- tetragonal CdSn7O8 (P4mm), Au atom occupying a Sn lattice site (AuSn) (site 1 of 7), 1 in 14: optB88-vdW (remark: doubtful: the cells may differ in a second way, such as a distortion that only some of them made, so their differences needn't come from the stated change) density of states N(E) averaged over approximately E_F ± 0.4 eV 0.101 states/eV per atom
- Pd13Ag3 (Amm2), neutral Pd vacancy (site 4 of 7), 32-atom cell: GGA-PBEsol density of states N(E) averaged over approximately E_F ± 0.4 eV 1.331 states/eV per atom
- hexagonal Mo2AlN (P63/mmc), P atom occupying a N lattice site (PN), 12.5% P: BLYP density of states N(E) averaged over approximately E_F ± 0.4 eV 0.724 states/eV per atom
- monoclinic YCo3NiSn6 (Cm): r²SCAN density of states N(E) averaged over approximately E_F ± 0.4 eV 0.560 states/eV per atom, E_mix (ref. YCo4Sn6 and YNi4Sn6, both I-42m) 3.758 meV atom⁻¹
- Ca2Mg5Y (I4/mmm), neutral Ca interstitial, 32-atom cell: HSE density of states N(E) averaged over approximately E_F ± 0.4 eV 0.547 states/eV per atom
- orthorhombic NbTi3O8 (Pmm2), neutral interstitial Ti (Ti_{i}), 24-atom cell: DFT-LDA density of states N(E) averaged over approximately E_F ± 0.4 eV 0.697 states/eV per atom
- Cr3Si-type Mo3Pt, Sc atom occupying a Mo lattice site (ScMo), 1 in 24: r2SCAN+SOC density of states N(E) averaged over approximately E_F ± 0.4 eV 0.970 states/eV per atom
- Ti4RuIr7Al4 (I41/amd), far pair: SOGGA density of states N(E) averaged over approximately E_F ± 0.4 eV 0.311 states/eV per atom
- V2W3N5 (P-6m2), neutral V-on-W antisite (site 2 of 2), 40-atom cell: HSEsol density of states N(E) averaged over approximately E_F ± 0.4 eV 0.331 states/eV per atom
- A15 triniobium tin: LAK density of states N(E) averaged over approximately E_F ± 0.4 eV 1.112 states/eV per atom
- cubic CrMn2Si (Fm-3m), Ti atom occupying a Mn lattice site (TiMn), 1 in 16: DFT-LDA density of states N(E) averaged over approximately E_F ± 0.4 eV 0.923 states/eV per atom
- ZrTi6Sb6 (P6/mmm): vdW-DF2 density of states N(E) averaged over approximately E_F ± 0.4 eV 0.623 states/eV per atom
- V3C2 (Cmcm), Ti substituting for V (4-fold site), 1 in 18: r2SCAN+rVV10 density of states N(E) averaged over approximately E_F ± 0.4 eV 0.458 states/eV per atom
- tetragonal HfAsP (P4/nmm), Zr atom occupying a Hf lattice site (ZrHf), 1 in 8: optB88-vdW density of states N(E) averaged over approximately E_F ± 0.4 eV 0.311 states/eV per atom
- Zr4AlFe15Au4 (R3m): HISS (remark: doubtful: the cells may be in different spin or electronic states, so their differences needn't come from the stated change) density of states N(E) averaged over approximately E_F ± 0.4 eV 0.300 states/eV per atom, DOS spin polarization near E_F -5.34 %, maximum atom-resolved spin moment 3.115 μB
- tetragonal CaCo2SiGe (I4mm): mBEEF density of states N(E) averaged over approximately E_F ± 0.4 eV 0.396 states/eV per atom